Computed values

YInS3 [P2_1/m]; r²SCAN+rVV10; rigidity modulus 15.7 GPa; Young's modulus 41.7 GPa; ν 0.32; density ρ 3.65 g/cm3; bulk modulus (K) 38.4 GPa; universal elastic anisotropy (AU) 1.3
Y2NiRu [P4/mmm]; r²SCAN; rigidity modulus 48.5 GPa; Young's modulus 125 GPa; ν 0.29; density ρ 7.20 g/cm3; bulk modulus (K) 100 GPa; universal elastic anisotropy (AU) 0.13
C12H2AgCl2N4 [P2/c]; r²SCAN+rVV10; rigidity modulus 10.8 GPa; Young's modulus 28.5 GPa; ν 0.32; density ρ 2.41 g/cm3; bulk modulus (K) 24.3 GPa; universal elastic anisotropy (AU) 1.3
YPt2B [P6222]; r²SCAN; rigidity modulus 54.8 GPa; Young's modulus 149 GPa; ν 0.36; density ρ 12.5 g/cm3; bulk modulus (K) 171 GPa; universal elastic anisotropy (AU) 0.06
YRh4CuSn2 [R-3m]; r²SCAN; rigidity modulus 45.2 GPa; Young's modulus 123 GPa; ν 0.36; density ρ 10.2 g/cm3; bulk modulus (K) 142 GPa; universal elastic anisotropy (AU) 1.6
HfZr3Au2 [P4mm]; r²SCAN; rigidity modulus 51.0 GPa; Young's modulus 135 GPa; ν 0.33; density ρ 11.2 g/cm3; bulk modulus (K) 130 GPa; universal elastic anisotropy (AU) 0.65
CaLaMg10 [Pmmm]; r²SCAN; rigidity modulus 26.2 GPa; Young's modulus 63.2 GPa; ν 0.21; density ρ 2.21 g/cm3; bulk modulus (K) 35.8 GPa; universal elastic anisotropy (AU) 0.12
Na5Fe3F14 [P21/c]; r²SCAN+U; rigidity modulus 25.7 GPa; Young's modulus 64.3 GPa; ν 0.25; density ρ 3.27 g/cm3; bulk modulus (K) 42.8 GPa; universal elastic anisotropy (AU) 0.39 [experiment: Na5Fe3F14 (high-temperature phase): density 3260 kg/m³, or 3.26 g/cm³]
U2RhIn8 [P4/mmm]; r²SCAN; rigidity modulus 45.6 GPa; Young's modulus 114 GPa; ν 0.25; density ρ 9.49 g/cm3; bulk modulus (K) 76.5 GPa; universal elastic anisotropy (AU) 0.00
Y2IrPdAl4 [Amm2]; r²SCAN; rigidity modulus 49.9 GPa; Young's modulus 128 GPa; ν 0.28; density ρ 6.37 g/cm3; bulk modulus (K) 94.0 GPa; universal elastic anisotropy (AU) 0.75
Ca5GaSi2 [I4/mcm]; r²SCAN; rigidity modulus 26.4 GPa; Young's modulus 64.5 GPa; ν 0.22; density ρ 2.44 g/cm3; bulk modulus (K) 38.2 GPa; universal elastic anisotropy (AU) 0.38
Sc8IrZn2 [C2/m]; r²SCAN; rigidity modulus 32.6 GPa; Young's modulus 85.4 GPa; ν 0.31; density ρ 4.92 g/cm3; bulk modulus (K) 75.3 GPa; universal elastic anisotropy (AU) 1.3